Calculated properties

Q: What does DD-r²SCAN give for Ga on Hf's site next to a vacancy of O in HfZrO4 [Pc] (an ordered alloy, in its lowest form at each charge) (remark: not checked against measurements)?
A: The lowest principal value of the defect elastic dipole, q = +1, Fermi energy at the valence-band maximum (expansion positive) is -8.5 eV, the middle eigenvalue of the elastic dipole tensor, charge state +1, EF at the valence band maximum (positive for lattice expansion) is -4.3 eV and the P_max(q = +1, EF = E_VBM), largest eigenvalue of the elastic dipole tensor (positive = expansion) is -1.8 eV.

Q: What does PBEsol give for germanium in an interstitial position (Ge_i) in anatase titanium dioxide (in the lowest-energy configuration along its migration path) (remark: not checked against measurements)?
A: The lowest principal value of the defect elastic dipole, q = +4, Fermi energy at the valence-band maximum (expansion positive) is 16.9 eV, the middle eigenvalue of the elastic dipole tensor, charge state +4, EF at the valence band maximum (positive for lattice expansion) is 22.7 eV and the P_max(q = +4, EF = E_VBM), largest eigenvalue of the elastic dipole tensor (positive = expansion) is 25.8 eV.

Task: estimate the HSE06 result for substitutional platinum (Pt_Si) in diamond cubic silicon [Fd-3m] (most favourable atomic arrangement for each defect charge) (remark: the spin is unsure).
Answer: lowest principal value of the defect elastic dipole, q = -1, Fermi energy at the valence-band maximum (expansion positive) -8.2 eV, middle eigenvalue of the elastic dipole tensor, charge state -1, EF at the valence band maximum (positive for lattice expansion) -2.1 eV and P_max(q = -1, EF = E_VBM), largest eigenvalue of the elastic dipole tensor (positive = expansion) 6.9 eV

Q: What does HSE06 give for a pair made of substitutional magnesium on the aluminum site and an aluminum vacancy defect (Mg_Al–Vac_Al) in wurtzite aluminum nitride [P6_3mc] (most favourable atomic arrangement for each defect charge) (remark: the pair may not be bound; not checked against measurements)?
A: The lowest principal value of the defect elastic dipole, q = -2, Fermi energy at the valence-band maximum (expansion positive) is -3.0 eV, the middle eigenvalue of the elastic dipole tensor, charge state -2, EF at the valence band maximum (positive for lattice expansion) is 20.8 eV and the P_max(q = -2, EF = E_VBM), largest eigenvalue of the elastic dipole tensor (positive = expansion) is 24.2 eV.

Task: estimate the HSE06 result for substitutional palladium on the silicon site (Pd_Si) in 4H-silicon carbide (most favourable atomic arrangement for each defect charge) (remark: not checked against measurements).
Answer: lowest principal value of the defect elastic dipole, q = +1, Fermi energy at the valence-band maximum (expansion positive) 6.2 eV, middle eigenvalue of the elastic dipole tensor, charge state +1, EF at the valence band maximum (positive for lattice expansion) 6.2 eV and P_max(q = +1, EF = E_VBM), largest eigenvalue of the elastic dipole tensor (positive = expansion) 11.1 eV

Q: What does r²SCAN give for F on O's site next to N on O's site in alpha-Al2O3 [R-3c] (in its lowest form at each charge) (remark: not checked against measurements)?
A: The lowest eigenvalue of the elastic dipole tensor in charge state 0 (positive for lattice expansion) is 3.6 eV, the second-largest principal component of the elastic dipole tensor for charge state 0 (positive if the defect expands the lattice) is 6.7 eV and the highest principal component of the elastic dipole tensor, P_max (charge state 0, positive for expansion of the host) is 8.5 eV.

Task: estimate the r²SCAN result for platinum in an interstitial position (Pt_i) in zincblende SiGe [F-43m] (alloy with ordered site occupancies, in the most stable geometry found along its diffusion pathway) (remark: not checked against measurements).
Answer: lowest eigenvalue of the elastic dipole tensor in charge state 0 (positive for lattice expansion) 8.1 eV, second-largest principal component of the elastic dipole tensor for charge state 0 (positive if the defect expands the lattice) 8.4 eV and highest principal component of the elastic dipole tensor, P_max (charge state 0, positive for expansion of the host) 8.4 eV

Q: What does r²SCAN give for Ir on Zr's site in monoclinic ZrO2 [P21/c] (in its lowest form at each charge) (remark: the supercell may bias an open shell's anisotropy; not checked against measurements)?
A: The lowest eigenvalue of the elastic dipole tensor in charge state 0 (positive for lattice expansion) is -9.0 eV, the second-largest principal component of the elastic dipole tensor for charge state 0 (positive if the defect expands the lattice) is -1.0 eV and the highest principal component of the elastic dipole tensor, P_max (charge state 0, positive for expansion of the host) is 1.5 eV.

Q: What does r²SCAN give for substitutional tantalum on the gallium site (Ta_Ga) in IGZO [P2/m] (no cation disorder, lowest-energy defect geometry at each charge) (remark: not checked against measurements)?
A: The lowest principal value of the defect elastic dipole, q = +2, Fermi energy at the valence-band maximum (expansion positive) is 7.0 eV, the middle eigenvalue of the elastic dipole tensor, charge state +2, EF at the valence band maximum (positive for lattice expansion) is 9.4 eV and the P_max(q = +2, EF = E_VBM), largest eigenvalue of the elastic dipole tensor (positive = expansion) is 20.6 eV.

Q: What does DD-r²SCAN give for Cr on La's site in hexagonal La2O3 [P-3m1] (in its lowest form at each charge) (remark: the supercell may bias an open shell's anisotropy; not checked against measurements)?
A: The lowest principal value of the defect elastic dipole, q = -1, Fermi energy at the valence-band maximum (expansion positive) is -6.8 eV, the middle eigenvalue of the elastic dipole tensor, charge state -1, EF at the valence band maximum (positive for lattice expansion) is 1.4 eV and the P_max(q = -1, EF = E_VBM), largest eigenvalue of the elastic dipole tensor (positive = expansion) is 2.2 eV.

Q: What does HSEsol give for a pair made of interstitial oxygen and interstitial oxygen (O_i–O_i) in alpha-quartz silica (most favourable atomic arrangement for each defect charge) (remark: not checked against measurements)?
A: The lowest principal value of the defect elastic dipole, q = -2, Fermi energy at the valence-band maximum (expansion positive) is 0.7 eV, the middle eigenvalue of the elastic dipole tensor, charge state -2, EF at the valence band maximum (positive for lattice expansion) is 8.2 eV and the P_max(q = -2, EF = E_VBM), largest eigenvalue of the elastic dipole tensor (positive = expansion) is 12.6 eV.

Q: What does PBEsol give for substitutional cadmium on the cobalt site (Cd_Co) in B20 cobalt monosilicide [P2_13] (remark: not checked against measurements)?
A: The lowest eigenvalue of the elastic dipole tensor (positive for lattice expansion) is 15.9 eV, the middle principal value of the elastic dipole tensor Pij (positive = expands the crystal) is 15.9 eV and the maximum eigenvalue of the elastic dipole tensor Pij (positive = expansive) is 20.7 eV.

Q: What does RPBE give for substitutional phosphorus on the titanium site (P_Ti) in C54 titanium disilicide (remark: not checked against measurements)?
A: The lowest eigenvalue of the elastic dipole tensor (positive for lattice expansion) is -3.7 eV, the middle principal value of the elastic dipole tensor Pij (positive = expands the crystal) is 6.6 eV and the maximum eigenvalue of the elastic dipole tensor Pij (positive = expansive) is 8.2 eV.

Q: What does DD-r²SCAN give for substitutional tin on the yttrium site (Sn_Y) in cubic yttria (most favourable atomic arrangement for each defect charge) (remark: not checked against measurements)?
A: The lowest principal value of the defect elastic dipole, q = -1, Fermi energy at the valence-band maximum (expansion positive) is 6.1 eV, the middle eigenvalue of the elastic dipole tensor, charge state -1, EF at the valence band maximum (positive for lattice expansion) is 6.1 eV and the P_max(q = -1, EF = E_VBM), largest eigenvalue of the elastic dipole tensor (positive = expansion) is 6.7 eV.

Q: What does PBEsol give for oxygen in an interstitial position (O_i) in body-centered cubic tantalum (in the lowest-energy configuration along its migration path) (remark: this method missed its lab check)?
A: The lowest eigenvalue of the elastic dipole tensor (positive for lattice expansion) is 5.6 eV, the middle principal value of the elastic dipole tensor Pij (positive = expands the crystal) is 5.6 eV and the maximum eigenvalue of the elastic dipole tensor Pij (positive = expansive) is 14.3 eV.

Task: estimate the HSE06 result for a pair made of substitutional carbon on the oxygen site and hydrogen in an interstitial position (C_O–H_i) in beta-gallium(III) oxide (most favourable atomic arrangement for each defect charge) (remark: not checked against measurements).
Answer: lowest principal value of the defect elastic dipole, q = -1, Fermi energy at the valence-band maximum (expansion positive) 8.5 eV, middle eigenvalue of the elastic dipole tensor, charge state -1, EF at the valence band maximum (positive for lattice expansion) 9.1 eV and P_max(q = -1, EF = E_VBM), largest eigenvalue of the elastic dipole tensor (positive = expansion) 11.0 eV

Q: What does HSE06 give for Pt on Ga's site in wurtzite GaN [P63mc] (in its lowest form at each charge) (remark: not checked against measurements)?
A: The lowest principal value of the defect elastic dipole, q = +1, Fermi energy at the valence-band maximum (expansion positive) is 0.6 eV, the middle eigenvalue of the elastic dipole tensor, charge state +1, EF at the valence band maximum (positive for lattice expansion) is 8.8 eV and the P_max(q = +1, EF = E_VBM), largest eigenvalue of the elastic dipole tensor (positive = expansion) is 10.7 eV.

Task: estimate the HSE06 result for a pair made of substitutional aluminum and substitutional oxygen (Al_C–O_C) in carbon [Fd-3m] (most favourable atomic arrangement for each defect charge).
Answer: lowest eigenvalue of the elastic dipole tensor in charge state 0 (positive for lattice expansion) 20.4 eV, second-largest principal component of the elastic dipole tensor for charge state 0 (positive if the defect expands the lattice) 29.6 eV and highest principal component of the elastic dipole tensor, P_max (charge state 0, positive for expansion of the host) 51.8 eV

Task: estimate the r²SCAN result for substitutional carbon on the arsenic site (C_As) in CuAu-I ordered InGaAs2 [P-4m2] (ordered alloy, lowest-energy configuration for each charge state) (remark: not checked against measurements).
Answer: lowest principal value of the defect elastic dipole, q = -1, Fermi energy at the valence-band maximum (expansion positive) -13.7 eV, middle eigenvalue of the elastic dipole tensor, charge state -1, EF at the valence band maximum (positive for lattice expansion) -11.5 eV and P_max(q = -1, EF = E_VBM), largest eigenvalue of the elastic dipole tensor (positive = expansion) -10.2 eV

Q: What does DD-r²SCAN give for a pair made of an oxygen vacancy defect and hydrogen in an interstitial position (Vac_O–H_i) in hafnia [Pca2_1] (most favourable atomic arrangement for each defect charge) (remark: not checked against measurements)?
A: The lowest principal value of the defect elastic dipole, q = -1, Fermi energy at the valence-band maximum (expansion positive) is -0.8 eV, the middle eigenvalue of the elastic dipole tensor, charge state -1, EF at the valence band maximum (positive for lattice expansion) is 2.1 eV and the P_max(q = -1, EF = E_VBM), largest eigenvalue of the elastic dipole tensor (positive = expansion) is 4.2 eV.

Q: What does r²SCAN give for substitutional silicon on the phosphorus site (Si_P) in zincblende indium phosphide (most favourable atomic arrangement for each defect charge)?
A: The lowest eigenvalue of the elastic dipole tensor in charge state 0 (positive for lattice expansion) is -1.7 eV, the second-largest principal component of the elastic dipole tensor for charge state 0 (positive if the defect expands the lattice) is 3.7 eV and the highest principal component of the elastic dipole tensor, P_max (charge state 0, positive for expansion of the host) is 3.7 eV.

Q: What does HSE06 give for a pair made of substitutional fluorine on the oxygen site and a germanium vacancy defect (F_O–Vac_Ge) in quartz-type germania (most favourable atomic arrangement for each defect charge) (remark: not checked against measurements)?
A: The lowest principal value of the defect elastic dipole, q = -1, Fermi energy at the valence-band maximum (expansion positive) is -11.3 eV, the middle eigenvalue of the elastic dipole tensor, charge state -1, EF at the valence band maximum (positive for lattice expansion) is -0.9 eV and the P_max(q = -1, EF = E_VBM), largest eigenvalue of the elastic dipole tensor (positive = expansion) is 5.1 eV.

Q: What does HSE06 give for a pair made of substitutional titanium on the tin site and a tin vacancy defect (Ti_Sn–Vac_Sn) in rutile tin dioxide [P4_2/mnm] (in the lowest-energy configuration along its migration path) (remark: not checked against measurements)?
A: The lowest principal value of the defect elastic dipole, q = -4, Fermi energy at the valence-band maximum (expansion positive) is 7.5 eV, the middle eigenvalue of the elastic dipole tensor, charge state -4, EF at the valence band maximum (positive for lattice expansion) is 9.3 eV and the P_max(q = -4, EF = E_VBM), largest eigenvalue of the elastic dipole tensor (positive = expansion) is 11.1 eV.

Task: estimate the DD-r²SCAN result for a pair made of a sulfur vacancy defect and hydrogen in an interstitial position (Vac_S–H_i) in sphalerite (zinc sulphide) (most favourable atomic arrangement for each defect charge) (remark: the pair may not be bound; not checked against measurements).
Answer: lowest principal value of the defect elastic dipole, q = +3, Fermi energy at the valence-band maximum (expansion positive) 17.0 eV, middle eigenvalue of the elastic dipole tensor, charge state +3, EF at the valence band maximum (positive for lattice expansion) 18.6 eV and P_max(q = +3, EF = E_VBM), largest eigenvalue of the elastic dipole tensor (positive = expansion) 19.2 eV